DFT results

[r2SCAN] amorphous Ga-Zn-O with Ga:Zn = 2:1, Zn atom (neighbours O at 1.97, 1.97, 2.10 and 2.10 Å; nearest metal Ga at 2.84 Å; 3.76 Å from the defect) at an O vacancy holding one H (charge 0; as H on metal; the missing O was bonded to 2 Ga and 1 Zn; nearest metals Zn at 1.7 Å, Ga at 1.8 Å, Ga at 2.2 Å, Zn at 3.8 Å and Zn at 3.8 Å) (remark: not checked against measurements; a learned potential made the glass; the structure isn't a minimum in HSE06; it may ionize in a larger cell; the isotropic part lacks core polarization; this form is never the stable one in HSE06): contact hyperfine coupling to the Zn-67 nucleus = 28.1 MHz, ⁶⁷Zn HFC tensor principal value of least magnitude = 26.8 MHz, ⁶⁷Zn hyperfine tensor eigenvalue of second-largest magnitude = 27.5 MHz, principal value of A(⁶⁷Zn) with the largest magnitude = 29.9 MHz
[r2SCAN] amorphous gallium zinc oxide (5:1 Ga:Zn) with one O replaced by F, at an O site originally bonded to Ga at 1.84 Å, Ga at 1.92 Å, Ga at 1.96 Å (remark: a learned potential made the glass; not checked against measurements; one site in one model): Fermi level, counted upwards from the conduction band minimum, at which the ion takes two electrons and parts into a neutral O vacancy and a distant ion (charge +1) = 0.45 eV
[r2SCAN on HSE06 geometries] wurtzite aluminum nitride (space group No. 186), hafnium–lithium defect pair (Hf(Al)–Li(Al)), charge +1, spin 1, about Cs symmetry, nucleus: N with 3 Al at 1.89 to 1.91 Å and 1 Li at 2.14 Å, with the most spin, mean of 2 alike (remark: in a test radical the isotropic part was over 25% off the all-electron value): isotropic ¹⁴N hfcc = 20.5 MHz, ¹⁴N anisotropic hyperfine constant b (A∥ = a + 2b) = 17.0 MHz
[HSE06 on r2SCAN geometries] cubic SrTiO3 (Pm-3m) with F on 4.17% of the O sites (2.1×10²¹ cm⁻³), periodic array of neutral dopants, at the undoped r2SCAN lattice, no spin-orbit coupling (remark: this method missed its lab check; forms that distort the whole host were lower): theoretical energy gap change due to doping, between the band edges of host character = 0.157 eV
[r2SCAN] trinickel silicide (space group No. 221), bromine interstitial defect, most stable site, Br takes a site of Si and pushes that atom out, Br next to 10 Ni, one Si atom moved from its own site to a site of Ni, host Ni displaced off the lattice sites (remark: rough, from a coarse k-mesh): defect relaxation volume = 28.9 Å³
[harmonic transition-state theory on RPBE//rev-vdW-DF2] surface dissociation step CH3CHCH2* + * → CH3CHCH* + H* on Al/Ru-terminated RuAl(110): log10 kf(200 °C) in s⁻¹ = 11.3, log10 kf(300 °C) in s⁻¹ = 11.6, log10 kf(400 °C) in s⁻¹ = 11.9, log10 of the backward rate constant in site⁻¹ s⁻¹ at 300 °C and unit coverages = 9.1, common logarithm of the reaction probability per molecule striking the surface from the gas at 300 °C = -1.9
[HSE06] monoclinic zirconia, nitrogen–tantalum defect pair (N(O)–Ta(Zr)), in its lowest form at each charge (remark: not checked against measurements): relaxation volume in charge state 0 = -2.9 Å³, slope of the defect formation energy versus biaxial strain in the (001) plane (tensile positive) for charge state 0 = 66 meV/%, ∂E_form/∂ε for [100] uniaxial loading with free lateral relaxation, tensile strain positive, charge 0 = 17 meV/%
[r2SCAN+rVV10] H-covered Ge(111), reaction CH3(g) + H* → CH4(g) (abstraction by a radical) at a surface Ge atom, 1.25 nm² cell (remark: this method missed its lab check on barriers; its electronic state is in doubt; no saddle was found): max(Ej − Ei) over all states i and later states j of the reaction path, including the desorbed state = 0.09 eV
[r2SCAN ΔSCF on HSE06 geometries] amorphous SiO2 with an amorphous Hf0.5Zr0.5O2 overlayer, O atom (bonded to 1 Si at 1.64 Å, 1 Hf at 2.21 Å and 1 Zr at 2.21 Å; 4.5 Å from the defect's centre; 0.9 Å into the amorphous Hf0.5Zr0.5O2 from the interface) at an O vacancy (charge 0; 3.1 Å into the amorphous SiO2 from the interface) in a stack (remark: atoms' shifts narrowly missed their lab check; one small model of the interface): core-level shift (CLS) of O 1s from its mean binding energy inside the pristine (defect-free) amorphous Hf0.5Zr0.5O2 = 0.92 eV
[PBEsol on HSE06 geometries] zinc-blende gallium phosphide (space group No. 216), substitutional tin impurity at the phosphorus site, charge +1, spin 1, about C3v symmetry, nucleus: Ga with 4 P at 2.35 to 2.38 Å, 5.98 Å from the atom with the most spin, mean of 6 alike (remark: the ground state is unsure; the isotropic part lacks core polarization): isotropic hf interaction constant a of ⁶⁹Ga = 5.93 MHz, ⁶⁹Ga anisotropic hyperfine parameter b (A∥ = a + 2b) = 2.97 MHz
[HSE06] silicon vacancy near the interface of SiO2 with the two polar faces of 4H-SiC in model 3, 5.8 Å into the 4H-SiC from interface 1, the Si face, (0001), of 4H-SiC against SiO2, at a site bonded to 4 C (remark: one site in one model; the defect moves or rebonds away from this site; this method missed its lab check; includes rebonding): optical transition level for charge 0 → -1 above EV of 4H-SiC = 3.08 eV, Franck-Condon shift in the final state of the 0 → -1 charge transition = 0.77 eV, optical transition level for charge -1 → 0 above EV of 4H-SiC = 1.10 eV, Franck-Condon shift in the final state of the -1 → 0 charge transition = 1.21 eV, total mass-weighted displacement, 0/-1 = 9.5 amu^½ Å
[harmonic transition-state theory on RPBE//rev-vdW-DF2] the reaction CH3CH2CH2CH* → CH3CH2CH2C* + H* on Al-terminated Ni2Al3(10-11): log10 kf(200 °C) in s⁻¹ = -1.8, log10 kf(300 °C) in s⁻¹ = 0.8, log10 kf(400 °C) in s⁻¹ = 2.6, log10 of the backward rate constant in site⁻¹ s⁻¹ at 300 °C and unit coverages = -2.7
[HSE06] Al adatom defect in free-standing monolayer GaTe (remark: the same atoms are lower as another defect; such sites, shapes and spins missed their lab check): perpendicular height of the Al atom above the sheet's outermost atomic plane for q = 0 = 2.02 Å, Bader charge of the Al atom in charge state 0 = 0.54 e, total spin moment, charge state -1 = 0.0 Bohr magnetons, distance from Al to the nearest Te atom, charge state q = -1 = 3.07 Å, perpendicular height of the Al atom above the sheet's outermost atomic plane for q = -1 = 2.09 Å, Bader charge of the Al atom in charge state -1 = 0.49 e
[r2SCAN ΔSCF on r2SCAN+rVV10 geometries] bare amorphous Al2O3, surface Al atom (bonded to 4 O, and to Cl of the adsorbate; 1.0 Å below the adsorbate-free surface's top heavy atom) beside intact adsorbed BCl3, coverage 0.90 per nm² (remark: its lab check passed, but had no case like this; one small patch, and a learned potential made the glass; at best metastable, as a reacted form is lower; a bond of the surface opens): Al 2p3/2 binding energy shift relative to the substrate peak = 0.93 eV, ΔBE_initial(Al 2p3/2) vs. substrate peak = 0.93 eV, final-state (screening) contribution to the Al 2p3/2 binding energy shift from the substrate line = 0.00 eV
[HSE06 on r2SCAN geometries] a-InGaZnO (In:Ga:Zn = 5:1:6), Zn atom (bonded to 4 O at 1.91 to 2.13 Å), defect-free, quenched sample 6 (remark: such values missed their lab check; a learned potential made the glass): ⁶⁷Zn quadrupole coupling constant (C_Q) = 37.0 MHz
[PBEsol] amorphous solid W72Si18C10, melt-quenched (remark: a learned potential made the glass): typical nearest C–C distance = 3.36 Å, typical nearest-neighbor distance dNN from C sites to Si atoms = 3.18 Å, typical nearest-neighbor distance dNN from C sites to W atoms = 2.07 Å, typical nearest Si–Si distance = 2.81 Å, typical nearest-neighbor distance dNN from Si sites to W atoms = 2.49 Å, typical nearest W–W distance = 2.63 Å
[r2SCAN] amorphous In-Ga-O with In:Ga = 1:2, O atom (bonded to 2 In and 1 Ga; 3.81 Å from the defect) at interstitial H (charge -1; as a hydroxyl; nearest metals Ga at 2.3 Å, Ga at 2.5 Å, In at 2.5 Å, Ga at 2.9 Å and In at 3.0 Å) (remark: such values missed their lab check; a learned potential made the glass; metals trap two of the electrons, and in HSE06 such forms are almost never as stable as charge +1; includes a lasting rearrangement of the glass): ¹⁷O quadrupolar coupling constant C_Q = 3.77 MHz, EFG asymmetry parameter η = 0.72
[r2SCAN] tungsten (space group No. 229), ordered substitutional alloy with Y occupying 1/16 of the W sites, neutral W15Y cell of symmetry Pm-3m, in tension along [100], other stresses relaxed: transverse strain along [010] at 1% tensile strain = -0.3 %, transverse strain along [010] at 2.5% tensile strain = -0.7 %, transverse strain along [010] at 5% tensile strain = -1.3 %, transverse strain along [010] at 7.5% tensile strain = -2.0 %, transverse strain along [010] at 10% tensile strain = -2.7 %, transverse strain along [010] at 12.5% tensile strain = -3.5 %
[r2SCAN+rVV10] clean Pd(111) surface, N atom (bonded to 2 H and C) of intact adsorbed aniline, coverage 0.95 per nm²: shortest N–H bond length = 1.01 Å, N-H bond length (max) = 1.02 Å, d_N-C = 1.37 Å, vertical distance above the highest heavy atom of the adsorbate-free surface = 2.7 Å
[optB88-vdW on rev-vdW-DF2 geometries] H-capped Si(111) (every first-layer Si bearing a single H), ordered monolayer of the alkene C9H10 (Si-H* + R-CH=CH2 → Si-CH2CH2R*, R = benzyl) (remark: not checked against measurements; a small difference, which magnifies errors): reaction energy per additional molecule as coverage goes from 3.13 to 3.91 nm⁻² (negative if favourable) = -2.1 eV, reaction energy per additional molecule as coverage goes from 3.91 to 5.21 nm⁻² (negative if favourable) = -0.3 eV
[r2SCAN] ZnTe (F-43m) with As on 1.56% of the Te sites (2.8×10²⁰ cm⁻³), periodic array of neutral dopants, at the undoped r2SCAN+rVV10 lattice (remark: the same calculation in HSE06 missed its lab check): change in conductivity effective mass on including SOC (pristine host, rigid-band model, same hole density) = 6 %
[PBEsol with a finer k-mesh on r2SCAN+rVV10 geometries] short-circuited Rh/o-Hf0.5Zr0.5O2/Rh heterostructure (polar Pca2_1 phase, all layers (111)-oriented), 6 cation planes thick, ordered alloy, fcc Rh strained to fit the film, abrupt single-domain model, polarization counted from cubic fluorite, with 1/2 N added for each outermost cation at its top interface, at the bottom electrode (remark: the same calculation in r2SCAN+rVV10 missed its lab check; includes any change in the interface's bonding): ΔΦB for electrons (P away from electrode − P toward electrode) = -0.07 eV
[rev-vdW-DF2] reaction Ni(CH2CHCH2)* + H* → Ni* + CH3CHCH2* on Ni/Si-terminated NiSi(010) (axes b < a < c): breaking Ni-C bond distance at the TS = 2.08 Å, length of the forming C-H bond in the transition state = 1.45 Å, transition-state imaginary-mode wavenumber with immobile slab atoms, sign dropped = 824 cm-1, Q_ads^TS (Bader, net) = -0.74 e, ZPE correction to the forward barrier = -0.04 eV
[BEEF-vdW on rev-vdW-DF2 geometries] bare Ir(111) surface, ordered monolayer of the sulfonic acid C4H10O3S (R-SO3H → RSO3* + ½ H2, R = butyl) (remark: not checked against measurements; a thicker slab probably binds a little more strongly; a small difference, which magnifies errors): reaction energy per additional molecule as coverage goes from 3.93 to 4.49 nm⁻² (negative if favourable) = -0.7 eV, reaction energy per additional molecule as coverage goes from 4.49 to 5.24 nm⁻² (negative if favourable) = 1.4 eV
[optB88-vdW on rev-vdW-DF2 geometries] bare wurtzite ZnO(10-10), ordered monolayer of the phosphonic acid C6H6F9O3P (R-PO(OH)2 → RPO3H* + H*, R = 1H,1H,2H,2H-perfluorohexyl, H* on a surface anion) (remark: this kind of calculation missed its lab check): grafting density giving the lowest per-molecule energy (of 1.99, 2.39 and 2.98) = 2.98 molecules/nm²
[HSE06 ΔSCF on r2SCAN+rVV10 geometries] bare hexagonal La2O3(0001), O atom (in C5H7O2; bonded to C, and to 2 La of the surface) of reacted acetylacetone (enol) (split into C5H7O2 (on La) and H (on O)), coverage 0.83 per nm² (remark: not checked against measurements; other products may be lower; a little less sure, as it converged slowly): core-level shift (CLS) of O 1s with respect to O bound to C in the free acetylacetone molecule = -1.07 eV
[rev-vdW-DF2] clean NiAl(110), ordered monolayer of the thiol C12H26S (R-SH → RS* + ½ H2, R = dodecyl), 3.46 molecules per nm², 2 per cell (remark: not checked against measurements): energy of reaction per attached molecule starting from the unfunctionalised substrate and the gas (negative if downhill) = -2.13 eV, grafting energy per unit area from the vapour onto the ungrafted surface (negative = favourable) = -7.4 eV/nm², substrate work function before coating = 4.92 eV
[r2SCAN+rVV10] Cl-covered Au(111) at a coverage of 10.3 Cl atoms/nm², starting from the clean surface, reaction 1/2 Cl2(g) → Cl(surface), 0.87 nm² cell (remark: this method missed its lab check; a rebuilt layer, which a real surface needn't reach): average ΔE of reaction over the coverage range from zero to the present coverage = -1.00 eV, mean reaction energy between 6.9 nm⁻² and this coverage = -0.60 eV
[PBE0-D3(BJ)/SMD//B3LYP-D4] HBr-mediated In–Sb bond scission in the InSb model cluster In(OH)2(H2O)-SbH2 in water, 3 further explicit waters, etchant at 1 mol/L, its parts already together, a path on which the metal first binds the new group (remark: this method missed its lab check; the vibrations don't confirm a saddle; includes the metal's uptake of water; the metal may hold too few waters): free energy of the In–Br bond-forming transition state TS1 relative to the isolated reactants at 25 °C = -36.0 kJ mol⁻¹
[HSE06] alpha-quartz silica, gallium–sodium defect pair (Ga(Si)–Na(i)), in its lowest form at each charge (remark: not checked against measurements): trap level Et − Ev (0/+) = 0.48 eV, d(ET − EV)/dp, +1/0 level = 34 meV/GPa, pressure derivative of the (+1/0) level depth below the conduction-band minimum = 71 meV/GPa
[PBEsol] CuInP2S6-type monolayer of CuAlP2Se6, in a form with the mobile ion in the middle plane, moved towards the other metal, on the polar form's lattice (remark: not checked against measurements): energy measured from the polar state = 5.21 meV per 10-atom cell
[r2SCAN] (33-65) twin in WC-type TaN (remark: not checked against measurements; a lower structure may exist; the cut leaves faces that lie above the crystal's plain ones): ideal work of separation = 3.84 J/m2